Calculated properties

Q: What does RPBE give for the (100) surface plane of Nb₄Ti₄Ba₆O₁₉ (Fmm2, #42)?
A: The RPBE-calculated oxygen adsorption energy ΔE_O* is 2.51 eV, the ΔE_H₂O* (RPBE) is -0.43 eV and the DFT-RPBE adsorption energy of atomic oxygen minus that of H₂O is 2.94 eV.

Task: estimate the DFT-r2SCAN result for Fe₂Mn₂BSbAs (P4/m, #83).
Answer: weighted surface energy of the Wulff shape 0.81 J/m^2, Wulff area ratio A_{hkl}/A_total for the dominant form 71 %, flatness of the crystal's equilibrium form 1, elongation of the Wulff shape 1.67, equilibrium morphology sphericity 0.84 and formation energy of a 5-nanometer particle -0.064 eV atom⁻¹

Q: What does DFT-r2SCAN give for Zr₉Be₈PbSi₈Bi (P3̄m1, #164)?
A: The ρ is 5.80 g/cm3, the E_hull (compound itself excluded from the hull) is 27 meV/atom, the E_coh is 5.30 eV atom⁻¹ and the D(EF) is 0.24 per eV per atom.

Q: What does DFT-HSE06 give for Cd₂Si₂SbAs₃ (P222₁, #17)?
A: The computed minimum vertical gap between the valence and conduction bands is 1.19 eV and the computed SOC-corrected band gap is 1.11 eV.

Task: estimate the DFT-r2SCAN result for Sc2B3C (Cmcm).
Answer: E_form -0.74 eV atom⁻¹

Task: estimate the DFT-r2SCAN result for Bi₄O₉ (R3̄m, #166).
Answer: ρ 8.01 g/cm3, E_hull (compound itself excluded from the hull) 140 meV/atom and E_coh 3.55 eV atom⁻¹

Q: What does r²SCAN+U give for InMn₇Ag₇GdF₄₈ (P1, #1)?
A: The E_form is -2.25 eV atom⁻¹.

Q: What does DFT-r2SCAN give for NiPt3 (P63/mmc)?
A: The shear modulus μ is 64 GPa and the tensile modulus is 176 GPa.

Q: What does DFT-r2SCAN give for Cu₂MnSr₂N (Cmmm, #65)?
A: The ρ is 5.17 g/cm3, the E_hull (compound itself excluded from the hull) is 110 meV/atom, the E_coh is 3.52 eV atom⁻¹ and the D(EF) is 0.23 per eV per atom.

Q: What does DFT-r2SCAN give for the (110) surface of Ti2Pd5 (C2/c)?
A: The electron work function is 4.41 eV.

Q: What does DFT-r2SCAN give for the (202̄1) surface plane of OsW₃C₂ (P6̄m2, #187)?
A: The E_surf is 3.52 J/m^2.

Task: estimate the DFT-r2SCAN result for the (121) surface plane of NiS (P4₂/m, #84) (no spin).
Answer: E_surf 0.85 J/m^2

Q: What does DFT-r2SCAN give for LaMoSbO6 (P21/m)?
A: The weighted surface energy of the Wulff shape is 0.25 J/m^2, the Wulff area ratio A_{hkl}/A_total for the dominant form is 61 %, the flatness of the crystal's equilibrium form is 3.14, the elongation of the Wulff shape is 1.16, the equilibrium morphology sphericity is 0.70 and the formation energy of a 5-nanometer particle is -2.398 eV atom⁻¹.

Task: estimate the r²SCAN+D4 result for WS (R3̄m, #166).
Answer: magnetization M 0.00 μ_B/atom

Q: What does DFT-r2SCAN give for Zn₂As₂O₇ (C2/c, #15)?
A: The E_form is -1.48 eV atom⁻¹.

Task: estimate the r²SCAN+U result for Mg7Mn5Fe5Ge6O32 (P-1).
Answer: maximum local magnetic moment 4.12 μ_B, magnetization 0.00 T and energy change from FM to the most stable non-FM ordering -112 meV per magnetic atom

Task: estimate the DFT-r2SCAN result for SrB₅C₂N₂H₃ (Cmc2₁, #36).
Answer: magnetization M 0.00 μ_B/atom

Q: What does r²SCAN+rVV10 give for NaAlS2 (R-3m)?
A: The shear modulus μ is 46 GPa and the tensile modulus is 113 GPa.

Task: estimate the DFT-r2SCAN result for Cu₂Ni₃Sc (P6₃mc, #186).
Answer: E_form -0.23 eV atom⁻¹

Q: What does DFT-r2SCAN give for GaCr₄B₄ (P4̄m2, #115)?
A: The E_form is -0.32 eV atom⁻¹.

Q: What does r²SCAN+rVV10 give for GaGe2Sb (I-42d)?
A: The E_form is 0.01 eV atom⁻¹.

Task: estimate the a learned potential, on a structure that the potential relaxed and DFT didn't result for W₃AlN₆ (P6₃/mcm, #193).
Answer: volume after relaxation with a machine-learning interatomic potential instead of DFT 10.81 Å³ per atom, MLFF formation energy E_form of the MLFF-optimised structure without DFT re-optimisation -0.296 eV atom⁻¹ and MLIP energy above competing phases (MLIP-relaxed structure, no DFT relaxation) 313 meV/atom

Q: What does DFT-HSE06 give for antifluorite Li₂O?
A: The computed minimum vertical gap between the valence and conduction bands is 7.10 eV.

Q: What does DFT-r2SCAN give for Nb₈LiB₃O₈ (P3̄m1, #164)?
A: The E_form is -1.79 eV atom⁻¹.

Task: estimate the r²SCAN+U result for Y₇GeW₈O₃₂ (P1, #1) (remark: the magnetic order is undecided).
Answer: maximum local magnetic moment 0.86 μ_B, magnetization 0.02 T and energy change from FM to the most stable non-FM ordering 0.0 meV per magnetic atom

Task: estimate the DFT-r2SCAN result for PtRu (P4/nmm, #129).
Answer: ρ 17.09 g/cm3, E_hull (compound itself excluded from the hull) -10 meV/atom, E_coh 6.03 eV atom⁻¹ and D(EF) 0.84 per eV per atom

Q: What does r²SCAN+rVV10 give for the (11-21) surface of LaIr3B2 (P6/mmm)?
A: The electron work function is 4.02 eV.

Task: estimate the DFT-PBEsol result for AlZn₄LiSi₆S₆ (Cmc2₁, #36).
Answer: ρ 3.09 g/cm3 and E_hull (compound itself excluded from the hull) 44 meV/atom

Task: estimate the DFT-PBEsol result for CuBaGe (P6₃/mmc, #194).
Answer: V/N 25.0 Å³ per atom

Task: estimate the DFT-r2SCAN result for HfNaS₂ (P6₃/mmc, #194).
Answer: magnetization M 0.00 μ_B/atom

Task: estimate the r²SCAN+U result for Cu₂LiKSi₄O₁₂ (C2/m, #12).
Answer: weighted surface energy of the Wulff shape 0.54 J/m^2, Wulff area ratio A_{hkl}/A_total for the dominant form 71 %, flatness of the crystal's equilibrium form 4.51, elongation of the Wulff shape 1.17 and formation energy of a 5-nanometer particle -2.283 eV atom⁻¹

Q: What does DFT-r2SCAN give for YNa₃I₂Br₄ (P2₁/c, #14)?
A: The magnetization M is 0.00 μ_B/atom.